{"formula": "Cu2ZnAsS4", "sg": "I-42m", "case": "Cl substituting for S, 1 in 16", "xc": "PBEsol", "DOS within ~0.4 eV of E_F [states/eV per atom]": 0.273}
{"formula": "BeZn4S5", "sg": "I-4m2", "xc": "PBEsol", "bulk modulus [GPa]": 82}